First-principles data

* monoclinic Cl6 K3 Mo1 in P21/c: r2SCAN+U+rVV10 and HSE06 static permittivity 6.4
* monoclinic ordered Ba0.5Sr0.5O2 in C2/m: r2SCAN static permittivity 16.7
* Zn3FeInO6 in R3m: r2SCAN+U and HSE06 static permittivity 10.6
* triclinic Ho2 O14 S2 Te2 Zn1 in P-1: r2SCAN static permittivity 9.2
* orthorhombic Ga2 Ge1 O4 in Ama2: r2SCAN static permittivity 9.1
* triclinic Lu3 O7 Ta1 in P-1: r2SCAN static permittivity 29.3
* triclinic Co(CH4N2S)2(SCN)2 in P-1: r2SCAN+rVV10 and HSE06 static permittivity 6.0
* monoclinic Cs4 O4 Sn1 in P21/c: r2SCAN and r2SCAN+rVV10 static permittivity 9.9
* CuCrF6 in R-3: r2SCAN+U and HSE06 static permittivity 8.1
* NaBa3SbO6 in R-3c: r2SCAN static permittivity 14.0
* orthorhombic ordered Sr0.75Ca0.25Te in Cmmm: r2SCAN and r2SCAN+rVV10 static permittivity 10.6
* monoclinic Co1 N3 Sr1 in C2/m: r2SCAN and HSE06 static permittivity 10.2
* orthorhombic Cl4 Fe1 K1 in Pnna: r2SCAN+U+rVV10 and HSE06 static permittivity 4.7
* α-KAlH4: r2SCAN static permittivity 7.5
* Zn2FeSbO6 in R3: r2SCAN+U and HSE06 static permittivity 18.5
* tetragonal Ir1 O6 Sr2 Zn1 in I4/m: r2SCAN and HSE06 static permittivity 23.4
* monoclinic O9 Se3 Te1 in Cc: r2SCAN static permittivity 12.8
* monoclinic Cu1 Ni1 O2 in C2/m: r2SCAN+U and HSE06 static permittivity 10.2
* tetragonal Ag1 B2 O4 in I-42d: r2SCAN and HSE06 static permittivity 7.3
* orthorhombic Al1 Mn1 Si1 in Pnma: r2SCAN static permittivity 44.3
* BaGa2Se2S2 in Cccm: r2SCAN and r2SCAN+rVV10 static permittivity 8.8
* trigonal Al3 Cl12 Dy1 in P3112: r2SCAN and r2SCAN+rVV10 static permittivity 4.0
* ferrous pseudobrookite (FeTi2O5): r2SCAN+U and HSE06 static permittivity 22.8
* triclinic Ga2 Mn1 S3 Se1 in P1: r2SCAN and HSE06 static permittivity 8.3